A Zn atom (bonded to 3 O and 1 H; to 4 O without the defect; 1.72 Å from the defect) at an O vacancy holding one H (charge -1; as H on metal; the missing O was bonded to 1 In, 1 Ga and 2 Zn; nearest metals Ga at 1.9 Å, Zn at 2.0 Å, In at 2.2 Å, Zn at 2.7 Å and Ga at 3.5 Å) in low-density a-InGaZnO4 model with ρ = 5.53 g·cm⁻³ was studied in r²SCAN (remark: not checked against measurements; a learned potential made the glass; it may ionize in a larger cell; metals trap two of the electrons, and in HSE06 such forms are almost never as stable as charge +1; without the cell's charged background, about 0.2 eV higher per unit of positive charge; with the core hole its sign may differ), where its initial-state Zn 1s core-level binding energy shift relative to the Zn average in the defect-free film equals 0.46 eV and its initial-state Zn 1s core-level binding energy shift relative to the same atom in the defect-free structure equals 0.67 eV.